First-principles data

compound	space group	functional	heat of formation [eV per atom]
Ca3LaGaSb4	R3c, rhombohedral	r²SCAN	-1.1